First-principles data

Crystal	Case	Method	Vibrational zero-point energy [eV]
gaseous NbPhF4⁺	doublet, cation of: tetrafluoro(phenyl)niobium	ωB97X-D3(BJ)	2.669